Ca4Bi3SbO14 [C2/m] by r²SCAN => enthalpy of mixing ΔH_mix from the Imma end members Ca₂Bi₂O₇ and Ca₂Sb₂O₇ 9.877 meV atom⁻¹
Ca₄BiSb₃O₁₄ [No. 12] by SOGGA11 => enthalpy of mixing ΔH_mix from the Imma end members Ca₂Bi₂O₇ and Ca₂Sb₂O₇ 8.271 meV atom⁻¹